DFT results

Q: What does r²SCAN+rVV10 give for rhombohedral Tl3AsPo3 (R3m, #160)?
A: The resistivity × MFP, worst axis is 688 ×10⁻¹⁶ Ω m².

Q: What does r²SCAN give for Y2Ru3Pt (R-3m)?
A: The lightness in the CIE L*a*b* color space is 86, the CIELAB a* is -2, the CIELAB b* (+ yellow, − blue) is 5 and the chroma in the CIE L*a*b* colour space is 6.

Q: What does r²SCAN give for tetragonal BaMgAu2Ga (I-4m2, #119)?
A: The Drude plasma frequency is 4.63 eV, the root-mean-square Fermi velocity is 6.41 ×10⁵ m/s, the λ × ρ_0 is 15.7 ×10⁻¹⁶ Ω m², the lowest free-carrier plasma energy is 3.36 eV, the maximum plasma frequency is 5.15 eV and the best-axis ρλ is 12.8 ×10⁻¹⁶ Ω m².

Task: estimate the r²SCAN result for orthorhombic Bi3AsO7 (C2221, #20).
Answer: E_f -1.25 eV/atom